Calculations on Rb2Cu3PaCl12 [C2/m, No. 12] with r²SCAN+U+rVV10 yield a spin polarization P of the electric current of 98 %.
Calculations on Zr2Ti3Ir [P63/mmc] with DFT-r2SCAN yield a volume per atom of 18 Å3/atom.
With r²SCAN+U, we obtain for SrCdCoF6 [P-31c, No. 163] an energy offset ΔE to the next same-spin valence band of 0.00 eV and a magnitude of the VBM offset between spin channels of 0.86 eV.
With DFT-HSE06, we obtain for K2GeSi3O9 [P63/m, No. 176] a calculated energy band gap of 6.3 eV.
Calculations on CaAgAsO4 [Cmcm, No. 63] with DFT-r2SCAN yield an elastic tensor component C44 of 33.4 GPa, an elastic tensor component C55 of 36.6 GPa and an elastic tensor component C66 of 26.9 GPa.
Calculations on Fr3Ni2F7 [I4/mmm, No. 139] with r²SCAN+U yield a m_h (∥ ab) of 2.6 m₀.
With DFT-r2SCAN, we obtain for Y6Ni2Ir [Immm] a distance between nearest nickel atoms of 2.21 angstrom, a d_NN(Y–Ni) of 2.70 angstrom and a d_NN(Y–Ir) of 2.88 angstrom.
With DFT-r2SCAN, we obtain for Mn5Al2B2 [Cmce] a net magnetic moment μ of 0.0 μB per atom.